With HSE06, we obtain for K₂NaAlO₃ (space group C2/m, no. 12) a computed band gap of 4.71 eV. Measurements on MoSe2 (P63/mmc) find a band gap of 1.09 eV (indirect, bulk). With HSE06, we obtain for 2H-MoSe₂ (space group P6₃/mmc, no. 194) a computed band gap of 1.47 eV.